| formula | space group | system | functional | remark | result |
|---|---|---|---|---|---|
| Al₆Re | Cmcm | rhenium-on-aluminum antisite (ReAl), one of 8 equivalent ..m sites per conventional cell | DFT (r2SCAN) | - | Ω_rel (supercell size: 112 sites) -1.1 Å^3 |
| splitting of the Si–O linkage of SiF₃-OSi(NH₂)₃ (a molecular model of silicon oxynitride) by the OH⁻ anion in aqueous media | - | explicit solvation by 3 further H2O, 1 mol dm⁻³ etchant, by an associative mechanism | LC-ωPBE-D3(BJ)/SMD//B3LYP-D4 | this method missed its lab check; no saddle was found, so a constrained structure stands in for it | ΔG of TS1 for Si-O bond formation at 25 °C with respect to the separate reactants 44.4 kJ mol⁻¹ |
| one Xe atom on free-standing pristine hexagonal bilayer SiO2 | - | at the transition state for passing through | r2SCAN+rVV10 | - | absolute height relative to the sheet midplane 2.05 Å; Bader charge q on the Xe atom 0.05 e; shortest distance between the guest Xe and the O atoms of the sheet 2.83 Å; shortest distance between the guest Xe and the Si atoms of the sheet 3.13 Å; aperture widening (avg. in-plane shift of nearest atoms away from guest) 0.13 Å; maximal single-atom displacement in the host sheet 0.22 Å |
| alpha-quartz silicon(IV) oxide | - | fluorine replacing oxygen complexed with arsenic replacing silicon (FO–AsSi), charge -1, spin 1/2, about C1 symmetry, nucleus: O with 1 Si at 1.58 Å and 1 As at 2.04 Å, 2.04 Å from the atom with the most spin | PBEsol on HSE06 geometries | this charge is never the stable one | Fermi contact hyperfine coupling a_iso of ¹⁷O -29.2 MHz; ¹⁷O axial hyperfine parameter b with A∥ = a + 2b -10.8 MHz; N↑ − N↓ in the atom's Voronoi cell 0.075 electrons |
| NH₂/NH-terminated amorphous Si₃N₄ (4.3 NH₂/nm², 4.3 NH/nm²) | - | 1,3-diisopropylimidazol-2-ylidene adsorbed, cell footprint 2.33 nm² | transition-state theory on rev-vdW-DF2//r2SCAN+rVV10 | not checked against measurements; one patch of a glass that a learned potential made; the slab has a lower form | activation energy of non-dissociative desorption at 250 °C (Arrhenius) 0.92 eV; log10 of the molecular desorption rate constant in s⁻¹ at 150 °C 6.5; log10 of the molecular desorption rate constant in s⁻¹ at 250 °C 8.7; log10 of the molecular desorption rate constant in s⁻¹ at 350 °C 10.1; log10 of the molecular desorption rate constant in s⁻¹ at 450 °C 11.1 |
| Si₂N₂O in the amorphous state | - | reaction Si-O + HF → Si-F + H-O of one molecule with one Si-O bond, for one 1.63 Å Si–O bond selected for low transition-state energy, attacked Si coordinated by 3 O and 1 N, leaving O by 2 Si, Si–O–Si angle 120° | r2SCAN on r2SCAN+rVV10 geometries | the same calculation in r2SCAN+rVV10 missed its lab check on reaction energies; a learned potential made the glass; the attacked bond doesn't fully break | energy change on reaction, starting from the free gas and the gas-free glass (negative when favoured) -0.91 eV |
| diffusion of oxygen in bulk copper | - | - | RPBE | the same calculation in r2SCAN missed its lab check | relative stability of substitutional O (energy above the lowest-energy O state there) 0.21 eV; energy of O in the interstitial position above its ground-state configuration there 0.00 eV |
| wurtzite AlN with Zn on 25% of the cation sites and Ti on 25% of the cation sites | - | stress-free, one quasi-random Al24Zn12Ti12N48 cell, lowest unconstrained path found for polarization reversal in 48 formula units | DFT-PBEsol | not checked against measurements; may be too low | polarization reversal barrier 72.4 meV per formula unit |
| m-hafnium(IV) oxide | - | ruthenium replacing hafnium (RuHf), charge -3, spin 1/2, about C1 symmetry, nucleus: O with 3 Hf at 2.04 to 2.13 Å, 3.14 Å from the atom with the most spin | PBEsol on HSE06 geometries | this charge is never the stable one | Fermi contact hyperfine coupling a_iso of ¹⁷O -2.23 MHz; ¹⁷O axial hyperfine parameter b with A∥ = a + 2b -0.59 MHz; N↑ − N↓ in the atom's Voronoi cell 0.005 electrons |
| nickel monoaluminide (NiAl) | Pm-3m | palladium diffusion via vacancies, on the Ni sublattice, in a pair with one Ni vacancy | DFT (r2SCAN) | not checked against measurements; an upper bound; activation energies built on it missed their lab check | activation energy for migration in three dimensions 2.76 eV; energy of the highest solute–vacancy exchange transition state above the lowest-energy solute–vacancy pair 2.57 eV |
| gaseous COBr | - | name: bromooxocarbon | CCSD(T)//ωB97X-D3(BJ) | - | IE_ad 8.32 eV |
| YCoIn5 | P4/mmm | r2SCAN structure | r2SCAN with spin–orbit coupling + Boltzmann transport with a constant mean free path | not checked against measurements | transverse orbital magnetoresistance ratio averaged over three axes for field times mean free path of 100 T nm 1.5 %; transverse orbital magnetoresistance ratio averaged over three axes for field times mean free path of 1000 T nm 40 %; orbital Δρ/ρ (B ∥ I, three-axis average, Bℓ = 100 T nm) 0.39 %; orbital Δρ/ρ (B ∥ I, three-axis average, Bℓ = 1000 T nm) 9.0 % |
| wurtzite BeO | P63mc | As on O's site | r2SCAN with HSE06 band edges | a further charge may be stable; this method missed its lab check | maximum stable charge state 5 e; lowest stable net charge -1 e |
| clean (0001) surface of ruthenium | - | full inhibitor layer of iodoethane (bound by EtI → C2H4* + I* + ½ H2), in-plane cell area 1.57 nm², areal density of 2.5 molecules/nm² | optB88-vdW//r2SCAN+rVV10 | r2SCAN+rVV10 missed its lab check on layers' densities and losses; the first product reacted further | average reaction energy per molecule -2.60 eV; ΔEr of re-attaching the weakest-held molecule -2.60 eV |
| r-TiO₂ (rutile phase) | - | (101) film strained 25% of the way to the lattice of SnO2, space group P1, the ideal rutile cell's axes | DFT-PBEsol | not checked against measurements; its symmetry isn't settled | a 4.634 Å; unit cell parameter b 4.637 Å; unit-cell dimension c 2.933 Å; Vf.u. 31.51 Å^3; maximum lattice angle deviation from 90° 1.0 deg |
| InGaZnO₄ in the amorphous state | - | O atom (bonded to 2 In, 1 Ga and 1 Zn; 2.01 Å from the defect) at interstitial H (charge +1; as a hydroxyl; nearest metals Zn at 2.2 Å, In at 2.5 Å, In at 2.6 Å, Ga at 2.6 Å and In at 2.7 Å) | DFT (r2SCAN) | not checked against measurements; a learned potential made the glass; without the cell's charged background, about 0.2 eV higher per unit of positive charge; with the core hole its sign may differ | initial-state O 1s core-level shift (CLS) from the mean O binding energy in the defect-free film 0.16 eV; initial-state contribution to the O 1s binding energy shift, referenced to the same atom with no defect present 0.15 eV |
| gaseous Me2O | - | name: dimethyl ether | ωB97M-V//ωB97X-D3(BJ) | - | ΔE_relax (cation, neutral geometry → cation geometry) -0.19 eV |
| the gas-phase reaction IrCp(CO)(py) → IrCp(py) + CO | - | py: pyridine | ωB97M-V//PBE0-D3(BJ) | not checked against measurements | enthalpy of bond dissociation at 298 K 101.4 kJ mol⁻¹; ΔrG (298 K, 1 bar) 62 kJ mol⁻¹; ΔrG (500 K, 1 bar) 33 kJ mol⁻¹; ΔrG (700 K, 1 bar) 4 kJ mol⁻¹ |
| fluorite calcium difluoride | - | fluorine self-interstitial complexed with a calcium-site vacancy (Fᵢ–V_Ca), in the q = -1 charge state | DFT (r2SCAN) | - | Ca Bader charge averaged over 2 atoms located 3.7 Å from the center of the defect 1.68 e; Ca Bader charge averaged over 4 atoms located 3.8 Å from the center of the defect 1.69 e |
| H-covered Si(001)-2×1 | - | reaction SiHCl(g) + H* → SiH2Cl* (insertion in a surface bond) at a surface Ge atom next to Ge, 2.36 nm² cell | ωB97M-V//r2SCAN+rVV10 | not checked against measurements | adsorption energy prior to reaction, negative for binding -0.71 eV; product energy referenced to the separated reactants -2.43 eV |
| clean Si₀.₇₅Ge₀.₂₅(001)-(2×1) strained to Si (−1.0%) | - | reaction Ge (adatom) + Si (top layer) → Ge (top layer) + Si (adatom) (an adatom's exchange into the top layer), cell cross-section 2.36 nm² parallel to the surface | rev-vdW-DF2//r2SCAN+rVV10 | not checked against measurements; one random arrangement of the alloy | ΔrE 0.29 eV |
| tetragonal Hf₀.₅Zr₀.₅O₂ (P42/nmc) whose cation sites are 6.25% La and 3.12% Ti and whose O sites are 1.56% vacant for charge compensation | - | fully relaxed, single Zr₁₅Hf₁₄La₂TiO₆₃ SQS | DFT (r2SCAN) | not checked against measurements | shortest cell edge in the pseudocubic setting 5.117 Å; intermediate-length cell edge in the pseudocubic setting 5.134 Å; maximum pseudocubic lattice parameter 5.222 Å |
| gaseous Ta(O)Me | - | name: methyloxotantalum | PBE0-D3(BJ)//ωB97X-D3(BJ) | not checked against measurements; lacks the spin-orbit correction | vertical photodetachment energy of the anion 1.20 eV |
| gas-phase dissociation ZrCpMe3⁻ → ZrMe3 + Cp⁻ | - | - | ωB97M-V//ωB97X-D3(BJ) | not checked against measurements | ΔE_diss(0 K) 2.81 eV |
| Y + Pt system (two neutral atoms in free space) | - | energy: CM frame, scattering: classical, potential: repulsive part, state: lowest found | scalar-relativistic Hartree-Fock | not checked against measurements | MTCS at 100 eV 4.99 Å²; MTCS at 300 eV 3.33 Å²; MTCS at 1000 eV 1.96 Å²; MTCS at 3000 eV 1.08 Å² |
| the (307)[010] symmetric tilt grain boundary in C11b MoSi2 | - | - | DFT (r2SCAN) | not checked against measurements | grain boundary energy (γgb) 1.71 J m⁻²; excess volume per area, ΔV/A 0.16 Å |
| Lu6Ni2Sn | Immm | r2SCAN structure, axes a < b < c | LAK + Boltzmann transport with a constant mean free path | the same calculation in r2SCAN missed its lab check | effective carrier density derived from the magnitude of the averaged Hall coefficient at 295 K 1.52 ×10²² cm⁻³; Hall mobility per nanometre of carrier mean free path (T = 295 K) 0.853 cm²/Vs |
| the gas-phase dissociation Ca(O2CH)2⁻ → Ca(O2CH) + O2CH⁻ | - | - | ωB97M-V//ωB97X-D3(BJ) | not checked against measurements | ΔE_diss(0 K) 2.52 eV |
| rutile tin(IV) oxide | - | titanium replacing tin (TiSn), uncharged | hybrid DFT (HSE06) | - | Ti-O bond length (4 nearest O atoms) 1.98 Å; k_stretch(Ti–O) for the 4 nearest O atoms 2.6 eV/Å²; d(Ti–O) for the 5th–6th nearest O atoms 2.00 Å; Ti–O stretching force constant for the 5th to 6th nearest O atoms 1.4 eV/Å² |
| germanium (Ge) | Fd-3m | perfect 60° dislocation, Burgers vector 1/2⟨110⟩, line along ⟨110⟩, glide plane (111), core structure: glide set, with a 5/7 ring and a single period, dipole array with cores 20 Å apart | dielectric-dependent r2SCAN hybrid on r2SCAN geometries | the same calculation in HSE06 missed its lab check; the cell has little or no gap, so it may not be converged; bands overlap or are partly filled | HOMO position above bulk Ev, bulk bandgap 0.59 eV 0.00 eV; LUMO energy above the bulk valence-band edge, with a bulk bandgap of 0.59 eV 0.15 eV |
| gaseous GeClI2 | - | name: chlorodiiodogermyl radical | CCSD(T)//ωB97X-D3(BJ) | not checked against measurements | vertical ionization energy 8.52 eV; IE_ad 7.79 eV; adiabatic EA 3.79 eV |
| alpha-aluminum(III) oxide | - | hydrogen interstitial defect complexed with an oxygen-site vacancy (Hᵢ–V_O), defect charge -3, C1 point symmetry | DFT (r2SCAN) | - | shortest H–Al bond length at the defect 1.584 Å; total magnetic moment (spin contribution) 0 Bohr magnetons |